DFT results

The (001) facet of Na₂Y₂O₇B₂ (space group No. 14) was studied in DFT (r2SCAN), where its specific surface energy equals 0.99 J m⁻².